{"compound": "zirconium disilicide (ZrSi₂)", "space_group": "Cmcm", "system": "He interstitial migration, 2D migration within the (010) plane, highest saddle point, He with 1 Zr + 2 Si neighbours, host Si relaxed off-site", "method": "r2SCAN meta-GGA", "nearest He–Zr separation [Å]": 1.91, "nearest He–Si separation [Å]": 2.10, "distance from He to the nearest ideal Si lattice site (vacant) [Å]": 1.27, "site-to-site distance d for the He jump [Å]": 1.92}